DFT results

crystal  symmetry  system  method  remark  result
HfZr2Ru3  P4/mmm  -4.5% uniaxial strain along [001]  HSE06 hybrid DFT  -  V/N 17 Å^3/atom
Ni4Se3O  I-42m  -  HSE06 hybrid DFT  doubtful: the cell and its end members may not have kept one structure  enthalpy of mixing ΔH_mix from the P42/mmc end members NiO and NiSe 179.4 meV per atom
V₂Ru₃In  P4/mmm  -  PET-MAD-S 1.6 (machine-learned potential)  -  heat of formation -0.3 eV atom⁻¹
LiNbO2  R3m  -  r2SCAN meta-GGA  -  average high-frequency dielectric constant 8.159; long-wavelength index of refraction (isotropic average) 2.857